Simulation summary

| crystal | system | functional | remark | result |
|---|---|---|---|---|
| Σ19 (532)[-111] symmetric tilt grain boundary in fcc Ag | - | r²SCAN | not checked against measurements | work of separation 1.60 J/m² |
| Σ37 (743)[-111] symmetric tilt grain boundary in CsCl-type NiAl | - | RPBE | not checked against measurements; a lower structure may exist; may depend on the cell's size | work of separation 2.59 J/m² |
| the (43-71) twin boundary in WC-type TaN | - | PBEsol | not checked against measurements; a lower structure may exist | work of separation 4.12 J/m² |
| Σ9 (114)[1-10] symmetric tilt grain boundary in bcc W | - | PBEsol | not checked against measurements | work of separation 5.66 J/m² |
| the (31-44) twin boundary in WC-type WC | - | PBEsol | not checked against measurements | work of separation 4.91 J/m² |
| Σ5 (430)/(100)[001] asymmetric tilt grain boundary in fluorite CoSi2 | - | RPBE | not checked against measurements; may include another fault beside the boundary; a lower structure may exist | work of separation 2.52 J/m² |
| Σ3 (22-1)/(001)[1-10] ATGB in fcc Al | - | PBEsol | not checked against measurements | work of separation 1.82 J/m² |
| the Σ11 (113)[1-10] symmetric tilt grain boundary in rock-salt ZrN | - | r²SCAN | not checked against measurements | work of separation 2.57 J/m² |
| (11-24)[1-100] STGB in hcp Ti | - | PBEsol | not checked against measurements; the work of separation may be too high; may not be converged; may depend on the cell's size; the boundary is a wide layer | work of separation 4.15 J/m² |
| Σ37 (750)[001] symmetric tilt grain boundary in bcc Mo | - | RPBE | not checked against measurements | work of separation 4.10 J/m² |
| symmetric (112)[1-10] tilt boundary of a rutile SnO2 bicrystal | - | PBEsol | not checked against measurements | work of separation 2.77 J/m² |
| symmetric Σ9 [1-10] tilt grain boundary with (114) boundary plane in fcc Cu | - | RPBE | not checked against measurements; a lower structure may exist; may depend on the cell's size | work of separation 2.20 J/m² |
| Σ37 (610)[001] symmetric tilt grain boundary in CsCl-type RuAl | - | PBEsol | not checked against measurements | work of separation 4.36 J/m² |
| pair of cubic L1_2 Al3Sc(111) leads joined through 8.1 × 10¹⁴ atoms cm⁻² of silicon | listed from the bottom up, close-packed rows parallel, the two leads twinned | RPBE | the same calculation in r2SCAN missed its lab check; an idealized interface; the parted faces rebuild | work of separation (at the weakest cut) 1.95 J/m² |
| Σ3 (110) twist grain boundary in rock-salt TiC | - | r²SCAN | not checked against measurements | work of separation 3.73 J/m² |
| WSi2 (C11b), (203)[010] symmetric tilt grain boundary | - | RPBE | not checked against measurements; a lower structure may exist | work of separation 2.80 J/m² |